DFT results

| Formula | Space group | Case | Theory | Remark | Vacuum work function [eV] | measured |
|---|---|---|---|---|---|---|
| ZrVTe4 | - | Br substituting for Te (next to 1 V and 2 Zr) in a sheet, 1 in 24 | GGA-PBEsol | - | 4.81 | - |
| HfRhCuZn(110) | F-43m | d_slab = 6.6 Å | GGA-PBEsol | - | 4.30 | - |
| Ta6Al7 | - | (10-11)-cut slab, ≈13 Å thick, Al → Ge substitution at the outermost Al sites | HSE | - | 3.91 | - |
| Ba2PtPd(010) | P21/m | d_slab = 9.2 Å | LDA | - | 3.04 | - |
| TiVGe(100) | P4/nmm | d_slab = 10.6 Å | r2SCAN+rVV10 | - | 4.23 | - |
| CaRuCuSi2 | - | (100)-cut slab, ≈8 Å thick, Ca → Sr substitution at the outermost Ca sites | GGA-PBEsol | - | 3.65 | - |
| V5GaAl2 | - | (100)-cut slab, thickness ≈ 9 Å, indexed as {110} in the underlying tetragonal cell | r²SCAN | - | 4.53 | - |
| fcc ruthenium metal(110) | - | d_slab = 16.0 Å | r2SCAN+SOC | - | 4.37 | Ru (hcp, P63/mmc): work function 4.52 eV (photoelectric) |
| AuAsTe(001) | Pnma | d_slab = 8.6 Å | r²SCAN | - | 5.11 | - |
| Rh4NiSi2(10-11) | R-3m | d_slab = 10.3 Å | GGA-PBEsol | - | 4.60 | - |
| ScGeTe3 | - | sheet | HSE | - | 5.47 | - |
| CaMg4Ag2 | P42/mnm | (001) surface, 11.3 Å film | LDA | - | 3.32 | - |
| VCo2Ni(0001) | R-3m | d_slab = 6.0 Å | GGA-PBEsol | doubtful | 5.18 | - |
| Sc3Ir2Cu(110) | P4/mmm | d_slab = 4.4 Å | r²SCAN | - | 3.58 | - |
| Mn2Te3(10-11) | P63/mcm | d_slab = 6.1 Å | LDA | - | 4.74 | - |
| Pt6Ni2Al | C2/m | (001) surface, 7.7 Å film | r²SCAN | - | 5.14 | - |